DFT results

Compound & Space group & Method & Result \\
\hline
MgZr3O & Cmcm & DFT-r2SCAN & states at the Fermi level per eV per atom of its element (Zr 4d) 0.78; states at the Fermi level per eV per atom of its element (O 2p) 0.054 \\
LaRhIrAl5 & Imm2 & DFT-r2SCAN & electrons per atom (filled shells, Ir 5d) 8.2; band centre from the Fermi level (filled shells, Ir 5d) -3.26 eV; electrons per atom (filled shells, Al 3p) 2.1; band centre from the Fermi level (filled shells, Al 3p) -3.44 eV \\